| Crystal | Symmetry | Case | Functional | Remark | Result |
|---|---|---|---|---|---|
| reaction chd* → cyclo[CH2CHCHCHCHCH]* + H* on Ir(111) precovered with 1.9 (MeCp) per nm² | - | 1.61 nm² cell, chd: 1,3-cyclohexadiene | RPBE//rev-vdW-DF2 | - | activation barrier from the adsorbed reactant 0.81 eV |
| amorphous mixed oxide of indium, gallium and zinc in the atomic proportions 2:3:1 | - | Zn atom (neighbours O at 1.92, 1.98, 2.08 and 2.11 Å; nearest metal Zn at 2.87 Å), melt-quench model no. 8, without defects | LAK ΔSCF on r2SCAN geometries | not checked against measurements; a learned potential made the glass | core-level Zn 2p binding-energy shift (relative to its element's mean in the defect-free film) 0.16 eV |
| CH3CNCH3 adsorbed on the (10-11) facet of Ni2Al3 with Al as the terminating layer | - | - | optB88-vdW//rev-vdW-DF2 | the same calculation in rev-vdW-DF2 missed its lab check | formation energy (against CH4(g), NH3(g) and H2(g)) 1.47 eV |
| InN (space group P63mc) with 2.78% S occupancy of the N sites (8.9×10²⁰ S atoms per cm³) | - | periodic dopants in charge state q = 0, undoped lattice parameters from r2SCAN, w/o SOC | r²SCAN | not checked against measurements | Fermi level above the conduction band edge (undoped host with as many electrons in rigid bands) 1.582 eV; density of states at the Fermi level (undoped host with as many electrons in rigid bands) 1.7e+21 per eV per cm³ |
| hydroxylated α-cristobalite SiO2(101) (single silanols, 4.9 OH/nm²) | - | reaction O-SiH(NMe2)2* + tBuOH → O-SiH(NMe2)(OtBu)* + HNMe2 (co-reactant's ligand exchange; following O-H* + SiH(NMe2)3 → O-SiH(NMe2)2* + HNMe2; the grafted Si is bonded to one O of the surface), 1.63 nm² supercell | transition-state theory on HSE06-D3(BJ)//r2SCAN+rVV10 with a ωB97M-V cluster correction | r2SCAN+rVV10 missed its lab check on barriers; a higher saddle may lie on the way | log10 of the rate constant of crossing the barrier in s⁻¹ (from the adsorbed state, 100 °C) -6.2; log10 of the rate constant of crossing the barrier in s⁻¹ (from the adsorbed state, 200 °C) -2.4; log10 of the rate constant of crossing the barrier in s⁻¹ (from the adsorbed state, 300 °C) 0.0; log10 of the rate constant of crossing the barrier in s⁻¹ (from the adsorbed state, 400 °C) 1.7 |
| monoclinic zirconia | P21/c, no. 14 | Ca–F defect pair (Ca_Zr–F_O), charge 0, spin 1/2, on the O site with 3 Zr at a mean 2.09 Å, about C1 symmetry, nucleus: Ca with 1 F at 2.23 Å and 6 O at 2.26 to 2.40 Å, part of the defect, 2.36 Å from the atom with the most spin | HSE06 | this charge is never the stable one; the sign means little, as η is near 1 | quadrupole coupling eQVzz/h of ⁴³Ca 3.15 MHz; field-gradient asymmetry η 0.91 |
| intermediate of the gas-phase ligand exchange Rh(C2H4)2(acac) + SiH3N(CH3)2 → Rh(N(CH3)2)(C2H4)2 + SiH3OC(CH3)(CHC(CH3)(O)) | - | singlet, with both the old and the new bonds; acac: acetylacetonate | ωB97X-D3(BJ) | - | entropy at 298 K and 1 bar relative to the separated reactants -213.4 J/(mol K); total Hirshfeld charge on the first reactant's atoms 0.22 e |
| oxidation by aqueous peracetic acid (PAA) of the Si-H bond in silicon modeled as a SiH(SiH3)F-H cluster | - | with 3 extra water molecules treated explicitly, 1 mol L⁻¹ etchant, oxidation via a multistep mechanism | ωB97M-V/SMD//B3LYP-D4 | this method missed its lab check | Gibbs energy barrier at 25 °C (largest rise from the reactants or any minimum reached first) 85.8 kJ/mol; log10 of the Eyring rate per bond in s⁻¹ (25 °C, 1 mol/L of etchant) -2.2; log10 of the second-order Eyring rate constant per bond in L mol⁻¹ s⁻¹ (25 °C, dilute limit) -2.2 |
| bare Cu(111) | - | surface Cu atom (bonded to 9 Cu, and to Ti of the adsorbate; 0.1 Å above the adsorbate-free surface's top heavy atom) beside intact adsorbed Ti(NMe2)4, coverage 0.67 per nm² | RPBE ΔSCF on r2SCAN+rVV10 geometries | its lab check passed, but had no case like this | core-level Cu 2p3/2 binding energy (from the Fermi level, calibrated to one measured line) 932.57 eV; core-level Cu 2p3/2 binding-energy shift (relative to the substrate's own line) -0.24 eV |
| bare Ta(110) | - | ordered monolayer of the thiol C7H8S (R-SH → RS* + ½ H2, R = benzyl) | r2SCAN+rVV10 on rev-vdW-DF2 geometries | this kind of calculation missed its lab check; at one density or more, a packing with broken molecules is lower, so the layer may not last; at one density or more, a ring has leant over, and binds through its carbons | packing density with the lowest energy per molecule (out of 3.72, 4.35 and 5.21) 3.72 molecules/nm² |
| hydroxylated HfO2(-111) of the monoclinic phase, with 2.3 terminal and 2.3 bridging OH groups per nm² | - | reaction O-H* + BH3 → O-BH2* + H2 (first ligand exchange), 1.31 nm² supercell | transition-state theory on HSE06-D3(BJ)//r2SCAN+rVV10 | r2SCAN+rVV10 missed its lab check on barriers; other bonds change too | log10 of the rate constant of crossing the barrier in s⁻¹ (from the adsorbed state, 100 °C) 3.1; log10 of the rate constant of crossing the barrier in s⁻¹ (from the adsorbed state, 200 °C) 5.4; log10 of the rate constant of crossing the barrier in s⁻¹ (from the adsorbed state, 300 °C) 6.9; log10 of the rate constant of crossing the barrier in s⁻¹ (from the adsorbed state, 400 °C) 8.0 |
| wurtzite aluminum nitride | P63mc, no. 186 | C–Ga defect pair (C_N–Ga_Al), charge +1, spin 1, about C1 symmetry, nucleus: Al with 3 N at 1.85 Å and 1 C at 2.15 Å, 2.15 Å from the atom with the most spin | HSE06 | the isotropic part lacks core polarization | isotropic ²⁷Al hyperfine coupling a -12.4 MHz; axial ²⁷Al hyperfine coupling b (A∥ = a + 2b) 7.55 MHz |